DFT results

V₂Ir₃In (P4/mmm, No. 123) by MACE-MPA-0 (machine-learned potential) → lowest ω_opt(Γ) (< 0 if imaginary) 28.07 cm-1
Al₄SbAs₃ (P4̄3m, No. 215) by PET-OMat-S+D3(BJ) (machine-learned potential) → B0 67 GPa
SnSi₉ (I4̄, No. 82) by GFN1-xTB (tight binding) (remark: without LO-TO splitting) → highest Γ-point phonon frequency 459 cm-1
Ag₂Zn₂AlGaTe₆ (P1, No. 1), at 6 GPa by HSE06 → calculated Eg^dir 1.457 eV
NaInCl₄ (sodium tetrachloroindate) (I4̄, No. 82) by PBEsol (remark: without LO-TO splitting) → highest Γ-point phonon frequency 316 cm-1
Al₂CO (aluminum monoxycarbide) (R3̄m, No. 166), at 3 GPa by r2SCAN → lowest ω_opt(Γ) (< 0 if imaginary) 157.3 cm-1, direction-averaged lattice contribution to the thermal conductivity at 300 K 18.26 W/(m K), phonon thermal conductivity perpendicular to the c-axis at 300 K 19.10 W/(m K), average lattice thermal conductivity of the isotopically pure crystal at 300 K 18.27 W/(m K)
MgZnO₂ (Pmmn, No. 59), +1.5% biaxial strain in the (100) plane by LDA → volume 9.4 Å³/atom
K₂SCl₆ (Fm3̄m, No. 225) by DD-r2SCANH → calculated Eg^dir 3.882 eV
WMoAgAl₉ (P312, No. 149) by r2SCAN+SOC → volume 15.4 Å³/atom
GdSnAl₃ (I4mm, No. 107) by r2SCAN → N(E) within ~0.2 eV of EF 0.536 states/eV per atom, spin polarization around the Fermi energy 27.36 %, elastic stiffness coefficient c11 91.52 GPa, elastic stiffness coefficient c12 60.80 GPa, elastic stiffness coefficient c13 49.97 GPa, elastic stiffness coefficient c33 87.99 GPa
AlGa₃TiO₈ (Cm, No. 8), at 5 GPa by DD-PBE0+SOC → calculated energy gap 5.20 eV
La₂LuScO₆ (P2₁/c, No. 14) by r2SCAN → highest Γ-point phonon frequency of the simulation cell 649.0 cm-1, LaLuO₃–LaScO₃ mixing energy (Pnma endmembers as reference) 6.146 meV atom⁻¹
Ba2Li (I4/mcm), on the lattice of Ba2Zn by HSE06 → calculated energy gap 0.00 eV
BiGaF6 (R-3), +1% biaxial strain in the (11-20) plane by HSE06+BSE → lowest direct exciton binding energy 1.309 eV, lowest optically allowed excitonic transition energy 5.332 eV, real part of the complex refractive index at 589 nm with excitonic effects 1.694
LaScIn₄ (P6/mmm, No. 191) by HSE06 → B0 62 GPa
ε-Ag₃Sn (Pmmn, No. 59), -0.75% uniaxial strain along [010] by rev-vdW-DF2 → calculated energy gap 0.00 eV [lab value: unstrained Ag3Sn (Pmmn): band gap = 0 eV (a metal, no gap)]
BaB2GeO6 (R-3), -0.75% uniaxial strain along [0001] by r2SCAN+D3(BJ) → lowest ω_opt(Γ) (< 0 if imaginary) 109.9 cm-1, mean electronic dielectric constant ε∞ 3.107, orientationally averaged refractive index in the long-wavelength limit 1.763, birefringence Δn (ne − no) -0.096
KMgCuSe2 (P2/c), at 6 GPa by r2SCAN → mean electronic dielectric constant ε∞ 5.201, orientationally averaged refractive index in the long-wavelength limit 2.281
ScCo₂In (Fm3̄m, No. 225) by r2SCAN → lowest ω_opt(Γ) (< 0 if imaginary) 201.9 cm-1
Cd₂Sn₂BiAs₃ (C2, No. 5) by PBEsol → lowest ω_opt(Γ) (< 0 if imaginary) 31.38 cm-1
MoPt (P4/mmm, No. 123) by HISS → calculated energy gap 0.00 eV
MgBe₂S₃ (Cc, No. 9) by PET-OMat-S (machine-learned potential) → volume 17.0 Å³/atom
Ge2AsPSe2 (P-1) by HSE06+D3(BJ) → volume 22.5 Å³/atom
Ti₃MnFe₂ (P4/mmm, No. 123), at 2 GPa by WC → net magnetization 0.08 μB per atom